Calculated properties

We ran harmonic transition-state theory on r2SCAN+rVV10//rev-vdW-DF2 on transfer of CH2CHCH2 from adsorbed Rh(CH2CHCH2) to the Rh(100) surface, leaving a Rh adatom (remark: the same calculation in rev-vdW-DF2 missed its lab check on barriers; an earlier saddle may be higher) and found that its log10 of the forward rate constant in s⁻¹ (200 °C) is 11.0, its log10 of the forward rate constant in s⁻¹ (300 °C) is 11.3, its log10 of the forward rate constant in s⁻¹ (400 °C) is 11.5 and its log10 of the backward rate constant in s⁻¹ (300 °C, per site at unit coverages) is 10.0.

When CoCp2 adsorbed on bare GaAs(110) (non-dissociative adsorption, θ = 0.74 nm⁻²) is calculated with r2SCAN+rVV10, the shortest bond from adsorbate C to surface Ga is 2.31 Å, the largest change in Co-C bond length on adsorption is 0.089 Å and the largest change in C-C bond length on adsorption is 0.038 Å.

When the deposition of MoSi2(s) from MoF6(g) and 21/2 SiH2Cl2(g) releasing 3/2 SiF4(g), 7 SiHCl3(g) and 7 H2(g) is calculated with RPBE//rev-vdW-DF2 (remark: this method missed its lab check, putting depositions too far uphill), the electronic reaction energy is -7.24 eV, the reaction free energy with each gas at 1 bar (200 °C) is -8.93 eV, the reaction free energy with each gas at 1 bar (300 °C) is -9.22 eV and the reaction free energy with each gas at 1 bar (400 °C) is -9.54 eV.

When an O vacancy near the interface of a-Al2O3 on In2O3(001) in the bixbyite (Ia-3) structure (a-Al2O3 side, 3.0 Å from interface 1, site with 3 Al nearest neighbors) is calculated with HSE06 hybrid DFT (remark: one site in one model; one charge is only metastable; not converged with the cell's size; a lower structure may be missing; this method missed its lab check), the transition level above valence band of amorphous Al2O3 (+2/0) is 4.12 eV and the transition level below conduction band of amorphous Al2O3 (+2/0) is 1.32 eV.

We ran DD-r2SCAN on a germanium atom occupying an aluminum lattice site neighboring a sulfur atom occupying a nitrogen lattice site in AlN (lowest-energy structure taken separately for each charge) (remark: not checked against measurements) and found that its transition level above valence band (0/-1) is 5.82 eV, its pressure coefficient of the transition level's height above the valence band (0/-1) is 29 meV/GPa and its pressure coefficient of the transition level's depth below the conduction band (0/-1) is 15 meV/GPa.

We ran r2SCAN-D4/SMD//B3LYP-D4 on the reaction HF + GeF2(OH)(OSiH3) → SiH3(OH) + GeF3(OH) in aqueous solution (1 M undissociated species in pure water, implicit solvent only) (remark: checked against only a few measurements; the continuum hydrates HF too weakly) and found that its Gibbs energy of reaction at 25 °C is -15.3 kJ/mol.

When Mg on Al's site next to Mg on Al's site in θ-Al2O3 in C2/m (charge +1, spin 3/2, on the Al site with 4 O at a mean 1.77 Å and the Al site with 6 O at a mean 1.93 Å, about C1 symmetry, nucleus: O with 3 Al at 1.78 to 1.96 Å, 4.84 Å from the atom with the most spin) is calculated with r2SCAN on HSE06 geometries (remark: in a test radical the isotropic part was over 25% off the all-electron value), the isotropic ¹⁷O hyperfine coupling a is -16.3 MHz and the axial ¹⁷O hyperfine coupling b (A∥ = a + 2b) is -13.2 MHz.

When an In atom (bonded to 5 O at 2.04 to 2.42 Å) in amorphous InGaO_x (In/Ga = 1/1) (quenched sample no. 5, free of defects) is calculated with r2SCAN meta-GGA (remark: such values missed their lab check, which had only other elements; a learned potential made the glass), the quadrupole coupling C_Q of ¹¹⁵In is -359 MHz and the field-gradient asymmetry η is 0.63.

When single V atom on unsupported graphene with a six-carbon hole (one ring) functionalized with F, one per rim atom on all 6 rim atoms is calculated with HSE06+rVV10 on r2SCAN+rVV10 geometries (remark: not checked against measurements; a trap on the path costs more to leave; leaving the opening costs more), the barrier to pass through the sheet from where it lands is 0.50 eV.

We ran r2SCAN meta-GGA on MgAl2O4 in Fd-3m (spinel structure, tensile strain along [100], other stress components free to relax) and found that its distance between the Al-O neighbours that the load stretches most (at 0% tensile strain) is 1.916 Å, its distance between the Al-O neighbours that the load stretches most (at 1% tensile strain) is 1.926 Å, its distance between the Al-O neighbours that the load stretches most (at 2.5% tensile strain) is 1.942 Å, its distance between the Al-O neighbours that the load stretches most (at 5% tensile strain) is 1.972 Å, its distance between the Al-O neighbours that the load stretches most (at 7.5% tensile strain) is 2.007 Å and its distance between the Al-O neighbours that the load stretches most (at 10% tensile strain) is 2.047 Å.

When an isolated Co adatom on Mg(0001) is calculated with transition-state theory on PBEsol with r2SCAN+rVV10's prefactor (remark: the same calculation in r2SCAN+rVV10 missed its lab check on barriers; the prefactor is assumed, and may be tenfold off), the rate per path of exchange with a surface atom (25 °C) is 1.9e+10 s⁻¹ and the rate per path of exchange with a surface atom (100 °C) is 5e+10 s⁻¹.

When non-polar orthorhombic Hf0.75Zr0.25O2 (space group Pbcn) doped with 6.25 cat.% Ti (fully relaxed, single Hf23Zr7Ti2O64 SQS) is calculated with r2SCAN+rVV10 (remark: not checked against measurements), the energy relative to the polar Pca21 phase is 52.6 meV per formula unit.

When the reaction Si-O + H2S → Si-SH + H-O of one molecule with one Si-O bond in amorphous SiOCN with 11% H (modelled as Si40O40N18C10H14) (at one 1.68 Å bond picked for a low product, with the attacked Si bonded to 2 O, 1 N and 1 C, and the leaving O to 2 Si at an angle of 153° to the bond) is calculated with r2SCAN+rVV10 (remark: not checked against measurements; the glass is a bond-switching model), the energy of the molecule beside the bond before it reacts (relative to the free gas and the empty glass) is -0.64 eV.

We ran harmonic transition-state theory on rev-vdW-DF2 on the reaction MoCp(CO)2(NO)* → Mo(cyclo[CCHCHCHCH])(CO)2(NO)* + H* on Mo(321) precovered with 10.8 O per nm² (surface cell area 1.67 nm²) (remark: this method missed its lab check on clean surfaces' barriers; the barrier may be too high, as the path starts above the reactants' lowest state; may be too fast, as any rise to the separated fragments isn't counted) and found that its log10 of the forward rate constant in s⁻¹ (200 °C) is -5.5, its log10 of the forward rate constant in s⁻¹ (300 °C) is -2.3, its log10 of the forward rate constant in s⁻¹ (400 °C) is 0.0 and its log10 of the reaction probability per collision from the gas (300 °C, if the layer doesn't block it) is 0.0.

We ran B3LYP-D4/C-PCM on the second transition state in the aqueous cleavage of the Si-N bond of SiH(OH)2-NHSiH3 (a cluster model of silicon nitride) by water (helped by NH3) (3 further explicit waters, etchant at 1 mol/L, associative path; at this point: H transfer) and found that its Si-N distance (bond to the leaving group) is 1.891 Å and its magnitude of the imaginary frequency is 1091 cm-1.

When the aqueous cleavage of the B-O bond of B(OH)F-OSi(OH)3 (a cluster model of borosilicate glass) by HF with HCl (associative reaction path, 1 M etchant as a preformed complex, 3 added explicit waters) is calculated with r2SCAN-D4/SMD//B3LYP-D4 (remark: this method missed its lab check; the change with temperature is unreliable; rough, as its top isn't a saddle), the log10 of the Eyring rate per bond in s⁻¹ (80 °C, 1 mol/L of preassociated etchant) is 7.5.

When atomic H on the ferromagnetic Ni(100) surface (1.8 H atoms/nm², most stable site) is calculated with RPBE on rescaled rev-vdW-DF2 geometries (remark: the same calculation in rev-vdW-DF2 missed its lab check on pure metals), the adsorption energy (H taken from gaseous ½ H2, negative if exothermic) is -0.34 eV.

When F_O in low-density a-InGaZnO4 (4.75 g/cm³) (mean of the values at the individual sites) is calculated with DD-PBE0 (remark: a learned potential made the glass; not checked against measurements), the Fermi level, counted upwards from the conduction band minimum, at which the ion takes two electrons and parts into a neutral O vacancy and a distant ion (charge +1) is -0.32 eV.

We ran DD-r2SCAN on an osmium atom occupying a tin lattice site in rutile SnO2 in P42/mnm (total spin moment of 1 μB in the +3 charge state and 0 μB in the +2 charge state) (remark: a lower electronic state was found; such barriers missed their lab check, and real ones can be far lower) and found that its classical capture barrier from the configuration-coordinate curves (electron capture at charge +3) is 2.11 eV, its Marcus capture barrier (electron capture at charge +3) is 2.20 eV, its classical capture barrier from the configuration-coordinate curves (hole capture at charge +2) is 0.01 eV and its Marcus capture barrier (hole capture at charge +2) is 0.02 eV.

We ran r2SCAN meta-GGA on an O vacancy (charge +2) in amorphous oxide with a metal composition of In:Ga:Zn = 2:1:1 (remark: not checked against measurements; a learned potential made the glass; without the cell's charged background, about 0.2 eV higher per unit of positive charge; with the core hole its sign may differ; some sites aren't minima in HSE06; some sites include a lasting rearrangement of the glass) and found that its initial-state O 1s binding-energy shift (averaged over the O within 4 Å of the defect, relative to the same atoms without it, mean over 34 sites) is 0.17 eV, its initial-state O 1s binding-energy shift (averaged over the O within 4 Å of the defect, relative to the same atoms without it, lowest of 34 sites) is -0.26 eV and its initial-state O 1s binding-energy shift (averaged over the O within 4 Å of the defect, relative to the same atoms without it, highest of 34 sites) is 0.47 eV.

We ran HSE06 hybrid DFT on gold on a lattice site in Ge (at the measured lattice, charge -2, spin 1/2, about Cs symmetry, nucleus: Ge with 4 Ge at 2.45 to 2.46 Å, 2.45 Å from the atom with the most spin, mean of 2 alike) (remark: sensitive to the k-mesh) and found that its net spin on the atom (in its Voronoi cell) is 0.031 electrons, its net s spin on the atom (in its PAW sphere) is 0.003 electrons, its net p spin on the atom (in its PAW sphere) is 0.011 electrons and its net d spin on the atom (in its PAW sphere) is 0.003 electrons.

When a-La2O3/a-SiO2 interface with a nearby oxygen vacancy (a-La2O3 side, 4.0 Å from interface 2, site with 4 La nearest neighbors) is calculated with HSE06 hybrid DFT (remark: one site in one model), the net spin moment (charge state +1) is 1 μB, the shortest distance across the vacancy, La-La (charge state +1) is 3.87 Å and the largest Hirshfeld spin of one atom, on La (charge state +1) is 0.28 μB.

When the reaction Co(CH2CHCH2)(CO)3* + H* → Co(CO)3* + CH3CHCH2* on Co/Si-terminated CoSi(100) precovered with 15.4 H per nm² (1.56 nm² cell) is calculated with harmonic transition-state theory on optB88-vdW//rev-vdW-DF2 (remark: the same calculation in rev-vdW-DF2 missed its lab check on clean surfaces' barriers; an adsorbed state may be short-lived; the barrier may be too low, as DFT didn't follow the whole path; only an estimate, as no saddle converged; may be too fast, as any rise to the separated fragments isn't counted; further bonds break past the saddle), the log10 of the forward rate constant in s⁻¹ (200 °C, per site at unit coverages) is 7.0, the log10 of the forward rate constant in s⁻¹ (300 °C, per site at unit coverages) is 8.4 and the log10 of the forward rate constant in s⁻¹ (400 °C, per site at unit coverages) is 9.5.

We ran r2SCAN meta-GGA on an In atom (bonded to 5 O at 2.07 to 2.15 Å) in amorphous oxide with a metal composition of In:Ga:Zn = 3:2:1 (quenched sample no. 3, free of defects) (remark: such values missed their lab check, which had only other elements; a learned potential made the glass) and found that its quadrupole coupling C_Q of ¹¹⁵In is 195 MHz and its field-gradient asymmetry η is 0.61.

We ran transition-state theory on r2SCAN+rVV10 on the reaction Sn-O-H* + InMe3 → Sn-O-InMe2* + CH4 (next cycle's ligand exchange; following O-H* + SnCl4 → O-SnCl3* + HCl and then O-SnCl3* + H2O → O-SnCl2(OH)* + HCl and then O-SnCl2(OH)* + H2O → O-SnCl(OH)2* + HCl and then O-SnCl(OH)2* + H2O → O-Sn(OH)3* + HCl; the grafted Sn is bonded to one O and one OH of the surface) on hydroxylated α-cristobalite SiO2(101) (single silanols, 4.9 OH/nm²) (1.63 nm² supercell) (remark: this method missed its lab check on barriers; other bonds change too; the starting surface has a lower form) and found that its log10 of the rate of crossing the barrier in s⁻¹ (from the gas at 1 Torr, per free site, 200 °C) is 3.8, its log10 of the rate of crossing the barrier in s⁻¹ (from the gas at 1 Torr, per free site, 300 °C) is 3.0, its log10 of the rate of crossing the barrier in s⁻¹ (from the gas at 1 Torr, per free site, 400 °C) is 2.5, its log10 of the rate constant of crossing the barrier in s⁻¹ (from the adsorbed state, 100 °C) is 4.3, its log10 of the rate constant of crossing the barrier in s⁻¹ (from the adsorbed state, 200 °C) is 5.9 and its log10 of the rate constant of crossing the barrier in s⁻¹ (from the adsorbed state, 300 °C) is 6.9.

When Ta on Hf's site next to Zr on Hf's site in monoclinic HfO2 in P21/c (charge 0, spin 1/2, about C1 symmetry, nucleus: Hf with 7 O at 2.04 to 2.26 Å, 3.29 Å from the atom with the most spin) is calculated with HSE06 hybrid DFT (remark: hardly checked against measurements for such a metal; the isotropic part lacks core polarization), the principal ¹⁷⁷Hf hyperfine value (smallest in size) is 6.86 MHz, the principal ¹⁷⁷Hf hyperfine value (middle in size) is 7.18 MHz and the principal ¹⁷⁷Hf hyperfine value (largest in size) is 7.82 MHz.

When polar orthorhombic (Pca21) Hf0.5Zr0.5O2 with La on 12.5% of the cation sites and Mo on 6.25% of the cation sites (stress-free, one quasi-random Hf13Zr13La4Mo2O64 cell) is calculated with r2SCAN meta-GGA (remark: not checked against measurements; uncertain, as one strain is very soft), the Hill bulk modulus is 149 GPa and the Hill shear modulus is 73 GPa.

We ran r2SCAN+rVV10 on a regular Si-O bond near the interface of HfO2/SiO2 on Si(110) (1.0 Å into the amorphous SiO2 from interface 1, the upper (110) face of Si against SiO2, total charge 0, reaction: among the atoms of Si-O + H2O, a step that breaks O-H and forms O-H, O-Hf and Si-O) (remark: one path at one site in one model; may include a change elsewhere in the stack; not checked against measurements) and found that its reaction energy (final less initial state) is 0.33 eV.

We ran optB86b-vdW on r2SCAN geometries on copper diffusion via vacancies in RhAl in Pm-3m (substituting for Rh, as a complex with a vacant Rh site) (remark: not checked against measurements) and found that its solute-vacancy binding energy (positive if they attract) is 0.07 eV.

We ran transition-state theory on r2SCAN+rVV10 on the ligand transfer O* + SO2Cl2 → O-SO2Cl* + Cl*, which hands Cl to a top Sc atom (originally bonded to 5 O) on bare bixbyite Sc2O3(111) surface (1.67 nm² surface cell) (remark: not checked against measurements; the ligand ends on another atom) and found that its log10 of the rate of crossing the barrier in s⁻¹ (from the gas at 1 Torr, per free site, 150 °C) is 4.0, its log10 of the rate of crossing the barrier in s⁻¹ (from the gas at 1 Torr, per free site, 250 °C) is 3.3, its log10 of the rate of crossing the barrier in s⁻¹ (from the gas at 1 Torr, per free site, 350 °C) is 2.8, its log10 of the rate constant of crossing the barrier in s⁻¹ (from the adsorbed state, 150 °C) is 5.8, its log10 of the rate constant of crossing the barrier in s⁻¹ (from the adsorbed state, 250 °C) is 7.0 and its log10 of the rate constant of crossing the barrier in s⁻¹ (from the adsorbed state, 350 °C) is 7.8.

When the reaction SbH* → Sb* + H* (decomposition of an adsorbed fragment; the group's H moves to a surface Ge atom that is two bonds from its site) bridging the two atoms of one dimer (Ge and Ge) on otherwise clean Si(001)-2×1 with a top layer of Ge (2.36 nm² supercell) is calculated with r2SCAN+rVV10 (remark: the path was followed in a higher electronic state), the length of the new H-Ge bond in the product is 1.54 Å.

We ran harmonic transition-state theory on RPBE//rev-vdW-DF2 on the reaction H2* → 2 H* on Al-terminated RuAl(100) precovered with 3.7 N(CH3)2 per nm² (surface cell area 1.07 nm²) (remark: the layer has a lower arrangement that the search missed; counts from the reactant's rearranged layer) and found that its log10 of the backward rate constant in s⁻¹ (300 °C, per site at unit coverages) is 1.8 and its log10 of the reaction probability per collision from the gas (300 °C, if the layer doesn't block it) is -11.8.